Simulation summary

Calculations on rhombohedral Mn₃YBa₄O₁₂ in R-3m (evaluated at temperature T = 600 K) with r²SCAN+U yield a κph ∥ a of 1.1 W/(m K), a lattice thermal conductivity along [010] of 1.1 W/(m K) and a lattice part of the thermal conductivity along c of 1.4 W/(m K).
With r²SCAN, we obtain for orthorhombic GaMg₂SbN₄ in Pmn2₁ (evaluated at temperature T = 600 K) a phonon thermal conductivity of 27 W/(m K), an isotopically pure lattice thermal conductivity of 27 W/(m K), a phonon thermal conductivity for a grain size of 100 nm of 13 W/(m K), a thermal diffusivity of the lattice of 9.2 mm²/s, a ρc_v of 2.93 MJ/(m³ K) and a specific-heat-weighted anharmonic phonon linewidth in percent of frequency of 1.0.
With r²SCAN+rVV10, we obtain for monoclinic ordered Sr₀.₂Ca₀.₈Se in C2/m (evaluated at temperature T = 600 K) a κph ∥ a of 4.1 W/(m K), a lattice thermal conductivity along [010] of 4.8 W/(m K) and a lattice part of the thermal conductivity along c of 4.1 W/(m K).
Calculations on MgZnTe2 in Pmn21 (at 300 K) with r²SCAN+rVV10 yield a κph ∥ a of 10 W/(m K), a lattice thermal conductivity along [010] of 8.8 W/(m K) and a lattice part of the thermal conductivity along c of 9.2 W/(m K).